Calculated properties

* single N-for-O substitution in a low-density model of amorphous InGaZnO4 at 5.24 g/cm³, at an O position whose bonds measured 1.84 and 1.84 Å to Ga and 2.04 Å to Zn before the defect was introduced: DD-PBE0 (remark: a learned potential made the glass; not checked against measurements, and a related check on crystals missed; a single hole may be bound too weakly; one site in one model) transition level below conduction band (+1/0) 1.72 eV, transition level below conduction band (0/-1) 0.97 eV, transition level above valence band (+1/0) 2.02 eV, transition level above valence band (0/-1) 2.77 eV